First-principles data

| Crystal | Space group | Case | experimental value | Theory | Remark | Result |
|---|---|---|---|---|---|---|
| Li2TaNbO6 | R3 | - | - | GGA-PBEsol | - | crystallographic density Dx 6.062 g/cm3; mean distance to the closest neighbouring atom 1.931 Å; a-axis length 5.138 Å; c-axis lattice parameter 13.79 Å; mean bond length at the Ta site for 6-fold coordination 1.994 Å; mean bond length at the Nb site for 6-fold coordination 1.992 Å |
| TaN | P63/mmc | - | TaN (B35 type, P6/mmm): formation enthalpy -59 kcal/mol (298 K) | SevenNet-0 (machine-learned potential) | - | ΔEf -0.97 eV per atom |
| InGa₅As₆ | P1, No. 1 | neutral gallium monovacancy (site 4 of 5), supercell size: 24 atoms | - | PBE+D3 | doubtful | total magnetic moment per cell 0.384 μB; maximum spin magnetic moment on a single atom 0.054 μB |
| SnReS3Se | P3m1 | Ta substituting for Sn, 1 in 4 | - | MACE-MPA-0 (machine-learned potential) | doubtful: it includes the strain energy of another functional's geometry | energy of substitution -2.60 eV |
| HfNCl | R-3m | sheet, 2 layers | - | PBE+D3(BJ) | - | ionisation energy 6.57 eV |
| SnGe₃Si₂N₈ | Pm, No. 6 | neutral germanium monovacancy (site 3 of 3), supercell size: 28 atoms | - | PBE+D3(BJ) | - | total magnetic moment per cell 4 μB; maximum spin magnetic moment on a single atom 0.835 μB |
| (110)-oriented zinc blende Si₀.₅Ge₀.₅ surface | F-43m, No. 216 | H-terminated 15.7 Å slab | - | r²SCAN | - | electron affinity χ 3.45 eV |
| ordered InP₀.₈As₀.₂ | R3m, No. 160 | - | - | PBE0+D3(BJ)-ATM | - | calculated electronic band gap 1.44 eV |
| (001)-oriented Zr₂N surface | P4₂/mnm, No. 136 | slab thickness = 6.6 Å | - | r2SCAN+rVV10 | - | D(E) averaged from about 0.2 eV below to about 0.2 eV above EF 0.813 states/eV per atom |
| AgAl | Pmmn, No. 59 | neutral aluminum monovacancy, in-plane strain: -1.2% biaxial, plane: (010), cell size: 32 atoms, μ_Ag at the Ag-rich limit | - | GGA-PBE | doubtful | E_f 0.39 eV |
| Sr₂HfNbO₆ | P2₁/c, No. 14 | - | - | r²SCAN | - | calculated electronic band gap 0.00 eV |
| NiTi₂ | Fm-3m, No. 225 | neutral titanium monovacancy, Ni-rich limit, 24-atom supercell | - | GGA-PBEsol | - | E_f 1.45 eV |
| (100)-oriented Cd₃F₂Br₄ surface | I4/mmm, No. 139 | slab thickness = 16.2 Å | - | PBE+D4 | doubtful: it includes the strain energy of another functional's geometry | surface energy 0.18 J m-2 |
| (10-10)-oriented Sn₂CGe surface | P6₃mc, No. 186 | slab thickness = 16.9 Å | - | PET-OMat-S (machine-learned potential) | - | surface energy 0.34 J m-2 |
| (010)-oriented InAlGa₂P₄ surface | Cm, No. 8 | slab thickness = 7.9 Å | - | GGA-PBE | - | surface energy 0.61 J m-2 |
| (11-20)-oriented InBP₂ surface | R3m, No. 160 | slab thickness = 7.3 Å | - | optB88-vdW | - | ionisation energy 5.22 eV |
| Al₂O₃ | R-3, No. 148 | - | Al2O3 (sapphire, R-3c): band gap 9.0 eV | PBE+D3 | - | calculated largest energy gap near the Fermi level 5.908 eV; calculated ε(lowest unoccupied) − ε(highest occupied) 5.908 eV |
| (100)-oriented La₂Co₂O₃Se₂ surface | I4/mmm, No. 139 | slab thickness = 6.0 Å | - | PET-OMat-S (machine-learned potential) | not the ground state | surface energy 0.88 J m-2 |
| pyrite-type PdAs₂ | - | - | - | GGA-PBE | - | D(E) averaged from about 0.4 eV below to about 0.4 eV above EF 0.218 states/eV per atom |
| Si₅C₃Ge₂ | R3m, No. 160 | - | - | SevenNet-0 (machine-learned potential) | - | C44 31.35 GPa; Voigt-Reuss-Hill Poisson ratio ν_VRH 0.359; Vickers hardness (empirical model) 5.121 GPa |
| (10-10)-oriented IrCuAl₂ surface | P6₃mc, No. 186 | slab thickness = 3.6 Å | - | revPBE | - | work function φ 4.10 eV |
| CaN2 | I4/mmm | (100) surface, 3.6 Å film | - | GGA-PBEsol | - | D(E) averaged from about 0.2 eV below to about 0.2 eV above EF 0.468 states/eV per atom |
| antiperovskite Sc₃InC | Pm-3m, No. 221 | - | - | r²SCAN | - | bulk modulus B0 104 GPa |
| InTe | - | sheet | - | GGA-PBE | - | electron affinity χ 4.07 eV |
| MgZn₂O₃ | Imm2, No. 44 | - | - | r²SCAN | - | ΔEf -2.07 eV per atom |
| Cd2SSe | Pmn21 | (100) surface, 4.2 Å film | - | r²SCAN | - | ionisation energy 6.11 eV |
| (001)-oriented Ta₂NbSi₆ surface | C222, No. 21 | slab thickness = 19.7 Å | - | WC | doubtful: it includes the strain energy of another functional's geometry | surface energy 2.59 J m-2 |
| (010)-oriented Bi₃Sb surface | Cm, No. 8 | slab thickness = 9.1 Å | - | PET-OMAD-S (machine-learned potential) | - | surface energy 0.35 J m-2 |
| perovskite RbMnF3 | Pm-3m | - | - | LDA | - | calculated largest energy gap near the Fermi level 2.524 eV; calculated ε(lowest unoccupied) − ε(highest occupied) 2.524 eV |
| (11-20)-oriented ordered ZnS₀.₆Se₀.₄ surface | R3m, No. 160 | slab thickness = 7.7 Å | - | GGA-PBEsol | - | mean distance to the closest neighbouring atom 2.293 Å; film thickness (nucleus to nucleus) 6.345 Å; minimum interatomic distance 2.240 Å |
| LaLuCO | R3m | (11-20) surface, 5.3 Å film | - | MACE-MPA-0 (machine-learned potential) | - | surface energy 1.43 J m-2 |
| ordered Ge₁.₅Si₁.₅N₄ | Pm, No. 6 | - | - | r²SCAN | - | calculated largest energy gap near the Fermi level 3.866 eV; calculated ε(lowest unoccupied) − ε(highest occupied) 3.866 eV |